[r2SCAN meta-GGA] Zn₉C₈H₁₂Cl₁₈ (C2, monoclinic), (203̄) face: surface formation energy = 0.23 J m-2